DFT results

Formula	Space group	Method	E_form [eV per atom]
NbNTeO₇	C2, no. 5	r2SCAN+D4	-1.3
La₄As₃Te	Cmmm, no. 65	r²SCAN	-1.9